DFT results

HfFe2Pd9 (P-3m1, trigonal)
functional: vdW-DF-cx
remark: not the ground state; doubtful: it includes the strain energy of another functional's geometry
energy of mixing from FePd3 and HfPd3 in the Pm-3m structure: 10.50 meV/atom

Hf2FePd9 (P-3m1, trigonal)
functional: PBEsol+SOC
remark: not the ground state; doubtful: it includes the strain energy of another functional's geometry
energy of mixing from FePd3 and HfPd3 in the Pm-3m structure: -5.825 meV/atom